Computed values

Task: estimate the HSE06 result for the point defect S$_{O}$ (2-fold site) in orthorhombic UPbO$_4$ in Pbcm (with 6.25% sulfur).
Answer: cell parameter a 5.759 angstrom, b 8.286 angstrom, length of lattice vector c 8.228 angstrom, average bond length at the dopant site (2 nearest neighbors) 2.682 angstrom and relative change in volume per atom 6.685 %

Q: What does LDA give for the (101) surface plane of tetragonal PtAu$_5$Ag$_4$ in P4/mmm (film thickness 11.3 Å) (remark: doubtful: it includes the strain energy of another functional's geometry)?
A: The surface formation energy is 1.75 J m-2.

Task: estimate the HSE12s result for the point defect Ge$_{Si}$ in orthorhombic HfTa$_2$WSi$_2$ in Fmm2 (on 1 of 12 sublattice sites).
Answer: electronic DOS in a window of about ±0.4 eV centered on the Fermi energy 0.462 states/eV per atom

Q: What does vdW-DF2 give for the neutral point defect V$_{Sr}$ in trigonal Li$_2$SrSe$_2$ in P$\bar{3}$m1 (30-site supercell) (remark: doubtful: the moment doesn't fit the electron count, so bands are partly filled on this k-mesh)?
A: The net spin magnetic moment per cell is 0.553 μB and the maximum local spin moment is 0.068 μB.

Task: estimate the r2SCAN+D3(BJ)-ATM result for the (100) surface plane of tetragonal ZrRuPdGa in I$\bar{4}$m2 (film thickness 8.4 Å).
Answer: electronic DOS in a window of about ±0.2 eV centered on the Fermi energy 0.521 states/eV per atom

Task: estimate the MS-PBEl result for a neutral Ti vacancy (site 1 of 3) in Ti5Ru6Al in Immm (24-atom cell).
Answer: electronic DOS in a window of about ±0.4 eV centered on the Fermi energy 0.578 states/eV per atom

Q: What does HSE06 give for S substituting for O (next to 2 Al and 1 Pt) in PtAlO4 in I41md (1 in 16)?
A: The electronic DOS in a window of about ±0.4 eV centered on the Fermi energy is 0.292 states/eV per atom.

Q: What does r2SCAN give for Ca2MnPt4Ga3 in P-4m2?
A: The cell parameter a is 4.095 angstrom and the length of lattice vector c is 11.10 angstrom.